Calculated properties

Si: the Si(001) surface with 1 Al and 3 N added, structure e69de1
functional: PBEsol
energy relative to the starting structure: -3.97 eV

GaN: GaN with 3 Be and 2 H added, and 3 Ga removed, in charge state −1, structure ccae1a
functional: PBEsol
energy relative to the starting structure: -0.33 eV

Al2O3: α-Al2O3 with 1 O and 4 H added, in charge state +2, structure 4dca7e
functional: r2SCAN meta-GGA
energy relative to the starting structure: -2.40 eV

HfO2: polar orthorhombic HfO2 with 1 Si, 1 Y and 1 H added, and 2 Hf removed, structure 419d3b
functional: PBEsol
energy relative to the starting structure: 0.06 eV

(111)-oriented copper surface with 3 O and 3 H as extra atoms (structure no. 380997)
functional: PBEsol
energy relative to the starting structure: -0.03 eV

SiO2: α-quartz with 1 N and 2 H added, and 1 O removed, structure 001f5f
functional: PBEsol
energy relative to the starting structure: -0.18 eV

Ge: germanium with 1 F and 1 Ge added, in charge state +1, structure 341dff
functional: PBEsol
energy relative to the starting structure: -1.29 eV

SiC: 4H-SiC with 1 Al and 2 C added, and 2 Si removed, in charge state −1, structure 827f77
functional: PBEsol
energy relative to the starting structure: 0.48 eV

BN: monolayer hexagonal BN with 2 B removed, structure a47e07
functional: PBEsol
energy relative to the starting structure: 0.16 eV

Ru: the Ru(0001) surface with 2 O and 1 H added, structure bc2d7a
functional: PBEsol
energy relative to the starting structure: -0.37 eV